Calculated properties

LDA predicts that Pb substituting for Ru in Ba3ZrRu2O9 (P63/mmc) (1 in 4) (remark: doubtful: it includes the strain energy of another functional's geometry) has a ΔE<sub>sub</sub> of 2.0 eV.
r2SCAN gives CoPdGe<sub>4</sub> (R-3m) a near-Fermi-level density of states (DOS, window half-width ≈ 0.4 eV) of 0.346 states/eV per atom.
HSE06 predicts that carbon substituting for nitrogen (next to 2 Sc and 4 Y) in Y<sub>3</sub>Sc<sub>2</sub>InN<sub>6</sub> (P2/m) (1 of 12 replaced) (remark: doubtful) has a net spin magnetic moment per cell of 0.250 μB and a highest spin magnetic moment among all atomic sites of 0.069 μB.
HSE06 predicts that CoCu2Al2 (I4mm) has a magnetic moment of 0.3 Bohr magnetons per atom.
r2SCAN predicts that a (010) slab of Lu<sub>2</sub>S<sub>2</sub>Te (Immm) (film 13.1 angstroms in thickness) has a valence band maximum below the vacuum level of 5.7 eV.
PBEsol predicts that Mg4Pd5Au (P4/mmm) has a computed band-gap energy of 0.0 eV.
r2SCAN+rVV10 gives a (110) slab of NbCoCuIn (F-43m) (film 4.3 angstroms in thickness) an electron work function of 4.5 eV.
BEEF-vdW predicts that Fe<sub>2</sub>CoGa (P4/mmm) has a near-Fermi-level density of states (DOS, window half-width ≈ 0.4 eV) of 0.770 states/eV per atom, an electron spin polarization in an energy window around E<sub>F</sub> of -64.02 % and a highest spin magnetic moment among all atomic sites of 2.443 μB.